Ga2Sr (P6/mmm), uniaxially strained by +0.8% along [1-100] | DFT-PBEsol | lowest optical phonon at the zone centre (negative if imaginary) 70.86 cm⁻¹
InAlAsSb (Pmm2) | PET-OMat-S (machine-learned potential) | lowest optical phonon at the zone centre (negative if imaginary) 58.79 cm⁻¹
H4PbSn (P4/nmm) | rVV10 | lowest optical phonon at the zone centre (negative if imaginary) -749.4 cm⁻¹
Al4SSe3 (P3m1) | PBE+D3(BJ) | lowest optical phonon at the zone centre (negative if imaginary) 22.19 cm⁻¹ | mean electronic relative permittivity 6.612
HfSe4Zr (I-4m2) | DFT-PBEsol | lowest optical phonon at the zone centre (negative if imaginary) -52.75 cm⁻¹
Ca3SiTe (P-6m2) | PET-OMat-S (machine-learned potential) | lowest optical phonon at the zone centre (negative if imaginary) 34.63 cm⁻¹
O3PbZr (Amm2), 6 GPa | PET-OMat-S (machine-learned potential) | lowest optical phonon at the zone centre (negative if imaginary) -63.83 cm⁻¹
As2Sn2Sr (R-3m), (0001)-plane biaxial strain: +1.6% | DFT-PBEsol | lowest optical phonon at the zone centre (negative if imaginary) 63.60 cm⁻¹
K2NiF4-type Ba2O4Sn, (001)-plane biaxial strain: +3% | rigid-ion Morse (force field) | lowest optical phonon at the zone centre (negative if imaginary) 81.77 cm⁻¹
ε-H2Ti | PET-OMat-S (machine-learned potential) | lowest optical phonon at the zone centre (negative if imaginary) 1065 cm⁻¹
F3In (Pm-3m), cell parameters taken from ScF3 | DFT (LDA) (remark: doubtful) | lowest optical phonon at the zone centre (negative if imaginary) 26.49 cm⁻¹
Li8O6Pt (R-3), 5 GPa | DFT-PBEsol | lowest optical phonon at the zone centre (negative if imaginary) 210.8 cm⁻¹ | mean electronic relative permittivity 3.967 | long-wavelength refractive index (mean over directions) 1.992 | birefringence (extraordinary less ordinary index) 0.036